orthorhombic CSi4 (#44), +4.5% biaxial strain in the (001) plane | PET-MAD-S 1.6 (machine-learned potential) | strain energy per atom: 37.25 meV/atom | ⟨σ_∥⟩ (tension positive): 8.207 GPa
trigonal Ir7RhNi2 (#156), +3% uniaxial strain along [0001], other dimensions held | MACE-MPA-0 (machine-learned potential) | strain energy per atom: 15.64 meV/atom | uniaxial stress (tension positive): 11.74 GPa
monoclinic MnNi2 (#11), +3% uniaxial strain along [100], other dimensions held | SevenNet-0 (machine-learned potential) | strain energy per atom: 5.824 meV/atom | uniaxial stress (tension positive): 5.291 GPa
tetragonal Al3Mo2Cu (#123), +1% biaxial strain in the (001) plane | PET-OMAD-S (machine-learned potential) | strain energy per atom: 2.183 meV/atom | ⟨σ_∥⟩ (tension positive): 2.400 GPa
tetragonal Ti4TaAl5 (#123), -1.6% biaxial strain in the (001) plane | EAM (force field) (remark: doubtful: it relaxed to a cell whose proportions differ from the given one's by over 8%) | strain energy per atom: 3.661 meV/atom | ⟨σ_∥⟩ (tension positive): -2.186 GPa
orthorhombic Ba3BiAs4 (#71), +1.5% uniaxial strain along [001] | DFT-PBEsol | strain energy per atom: 0.937 meV/atom | uniaxial stress (tension positive): 0.661 GPa
monoclinic Ni2CuSe6 (#12), +1% uniaxial strain along [010] | DFT-PBEsol (remark: doubtful: the k-mesh, or the interpolation on it, may be too coarse) | strain energy per atom: 0.573 meV/atom | uniaxial stress (tension positive): 1.007 GPa
BaRh2Sn (P63/mmc), -3% biaxial strain in the (10-10) plane, other dimensions held | PET-MAD-S 1.6 (machine-learned potential) | strain energy per atom: 17.49 meV/atom | ⟨σ_∥⟩ (tension positive): -3.995 GPa
tetragonal HfOSe (#129), -2.25% biaxial strain in the (110) plane, other dimensions held | MACE-MPA-0 (machine-learned potential) | strain energy per atom: 20.59 meV/atom | ⟨σ_∥⟩ (tension positive): -10.78 GPa
orthorhombic ordered Fe2Si1.5Ge1.5 (#21), -0.75% uniaxial strain along [001] | DFT-PBEsol | strain energy per atom: 0.559 meV/atom | uniaxial stress (tension positive): -1.844 GPa
rhombohedral YPd4Cu2Si (#166), +0.75% biaxial strain in the (0001) plane | PET-OMat-S (machine-learned potential) | strain energy per atom: 1.066 meV/atom | ⟨σ_∥⟩ (tension positive): 1.475 GPa
LaCuO3 (R-3c), +1% uniaxial strain along [11-20] | PET-MAD-S 1.6 (machine-learned potential) | strain energy per atom: 0.507 meV/atom | uniaxial stress (tension positive): 1.476 GPa
trigonal CsPdO6Br (#149), +1.5% biaxial strain in the (11-20) plane | PET-OMat-S (machine-learned potential) | strain energy per atom: 2.256 meV/atom | ⟨σ_∥⟩ (tension positive): 1.375 GPa
MgCdHg2Se4 (P-1), -1.2% biaxial strain in the (010) plane | PET-MAD-S 1.6 (machine-learned potential) | strain energy per atom: 0.941 meV/atom | ⟨σ_∥⟩ (tension positive): -0.474 GPa
kesterite CZTSe, +4.5% shear strain between [100] and [001] | DFT (r2SCAN) | strain energy per atom: 5.487 meV/atom | shear component of the stress tensor: 1.680 GPa
tetragonal TiNi5Cu2 (#139), +1.6% biaxial strain in the (001) plane | r2SCAN+rVV10 | strain energy per atom: 2.654 meV/atom | ⟨σ_∥⟩ (tension positive): 2.344 GPa
tetragonal CrCo7 (#123), -1.5% biaxial strain in the (001) plane | MEAM (force field) | strain energy per atom: 4.463 meV/atom | ⟨σ_∥⟩ (tension positive): -4.385 GPa
rhombohedral Y4HfZr3O14 (#166), +1.5% biaxial strain in the (0001) plane | DFT-PBEsol | strain energy per atom: 5.350 meV/atom | ⟨σ_∥⟩ (tension positive): 4.517 GPa
tetragonal rutile stannic oxide, +3% biaxial strain in the (100) plane, other dimensions held | WC | strain energy per atom: 27.66 meV/atom | ⟨σ_∥⟩ (tension positive): 10.96 GPa
hexagonal YRu3Si2 (#191), -1% biaxial strain in the (10-10) plane | PET-MAD-S 1.6 (machine-learned potential) | strain energy per atom: 3.361 meV/atom | ⟨σ_∥⟩ (tension positive): -3.436 GPa
V5Se2S2 (C2/m), +3.6% biaxial strain in the (001) plane | PET-OMat-S (machine-learned potential) | strain energy per atom: 24.06 meV/atom | ⟨σ_∥⟩ (tension positive): 6.897 GPa
stannite CCdTS, +1% uniaxial strain along [110] | DFT-PBEsol | strain energy per atom: 0.488 meV/atom | uniaxial stress (tension positive): 0.777 GPa
orthorhombic H5NCl2 (#44), +5.4% shear strain between [010] and [001] | r2SCAN+D3(BJ) | strain energy per atom: 0.387 meV/atom | shear component of the stress tensor: 0.166 GPa
AuCoO2 (P63/mmc), -0.75% uniaxial strain along [0001] | MS-PBEl | strain energy per atom: 0.697 meV/atom | uniaxial stress (tension positive): -2.641 GPa
ZrSnSSe3, sheet, +2% uniaxial strain in its plane, at right angles to a shortest lattice vector | DFT (LDA) | strain energy per atom: 2.504 meV/atom | uniaxial stress as force per unit width (positive for tension): 1.029 N/m
monoclinic Hf2MoWO10 (#6), +0.5% biaxial strain in the (001) plane | DFT-PBEsol | strain energy per atom: 0.617 meV/atom | ⟨σ_∥⟩ (tension positive): 1.883 GPa
MgHg3S4 (R3m), +4.5% biaxial strain in the (11-20) plane | GAM | strain energy per atom: 25.04 meV/atom | ⟨σ_∥⟩ (tension positive): 3.315 GPa
L12 TiPt3 (Pm-3m), -1% uniaxial strain along [001] | PET-OMAD-S (machine-learned potential) | strain energy per atom: 1.091 meV/atom | uniaxial stress (tension positive): -2.356 GPa
Ga4Al4Sb5As3 (P3m1), -2.25% biaxial strain in the (11-20) plane | DFT (r2SCAN) | strain energy per atom: 11.11 meV/atom | ⟨σ_∥⟩ (tension positive): -2.993 GPa
cubic Laves phase EuRh2, -2.4% biaxial strain in the (001) plane | MACE-MPA-0 (machine-learned potential) | strain energy per atom: 11.41 meV/atom | ⟨σ_∥⟩ (tension positive): -4.259 GPa
monoclinic hexaindium heptasulfide (In6S7) (#11), +0.8% uniaxial strain along [010] | PET-MAD-S 1.6 (machine-learned potential) | strain energy per atom: 0.362 meV/atom | uniaxial stress (tension positive): 0.607 GPa
In2B2PAs3 (Cm), -1.5% biaxial strain in the (010) plane | DFT-PBEsol | strain energy per atom: 4.953 meV/atom | ⟨σ_∥⟩ (tension positive): -2.532 GPa